{"compound": "gas-phase reaction TaCl5 → TaCl4 + Cl", "method": "a collision-limit estimate on r2SCAN-D4//PBE0-D3(BJ)", "remark": "not checked against measurements", "log10 of the upper limit to the high-pressure-limit rate constant (s⁻¹) at 200 °C": -22.6, "log10 of the upper limit to the high-pressure-limit rate constant (s⁻¹) at 300 °C": -15.6, "log10 of the upper limit to the high-pressure-limit rate constant (s⁻¹) at 400 °C": -10.7}
{"compound": "gas-phase reaction AlCl2(Me-amd) → AlCl2 + Me-amd", "system": "Me-amd: N,N'-dimethylacetamidinato", "method": "a collision-limit estimate on r2SCAN-D4//PBE0-D3(BJ)", "remark": "not checked against measurements", "log10 of the upper limit to the high-pressure-limit rate constant (s⁻¹) at 200 °C": -34.2, "log10 of the upper limit to the high-pressure-limit rate constant (s⁻¹) at 300 °C": -24.7, "log10 of the upper limit to the high-pressure-limit rate constant (s⁻¹) at 400 °C": -18.1}